cubic Sr16Co7InNb8O48 (Fm-3m, No. 225) | r2SCAN+U | compression modulus: 183 GPa
monoclinic Ra7Mn6O19 (C2/m, No. 12) | r2SCAN | compression modulus: 106 GPa
Ca2FeN2 (C2/m) | r2SCAN | compression modulus: 80 GPa
Mg2Al2Po5 (P-3m1) | r2SCAN+rVV10 | compression modulus: 30 GPa
La8Hf15FeIr16 (P-4m2) | PBEsol | compression modulus: 141 GPa
tetragonal TiW7 (P4/mmm, No. 123) | r2SCAN+rVV10 | compression modulus: 297 GPa
cubic NaBa4B3N6 (Im-3m, No. 229) | r2SCAN | compression modulus: 68 GPa
trigonal Ba3CeCr2O9 (P-3m1, No. 164) | r2SCAN | compression modulus: 153 GPa
hexagonal TiMoN2 (P63/mmc, No. 194) | r2SCAN | compression modulus: 328 GPa
Li2MnN2 (P-3m1) | r2SCAN | compression modulus: 118 GPa
rhombohedral Zr8C5 (R-3m, No. 166) | r2SCAN | compression modulus: 159 GPa
orthorhombic Ag13Au3 (Amm2, No. 38) | r2SCAN | compression modulus: 111 GPa